Simulation summary

GGA-PBEsol run on Mg2Pd3Sn [#12] finished: volume per atom = 16 Å3/atom
r²SCAN run on HfNb2TiO8 [Cmm2] finished: cell length a = 6.734 angstrom, length of lattice vector b = 6.760 angstrom, lattice parameter c = 6.203 angstrom
r²SCAN run on Rh4SiP [#166], C_P, 1 in every 4 substituted finished: average DOS within approximately ±0.4 eV of the Fermi level = 0.485 states/eV per atom
GGA-PBEsol run on Nb4W3Mo4 (110) surface [#12], 8.9 Å thin film finished: electron work function = 4.3 eV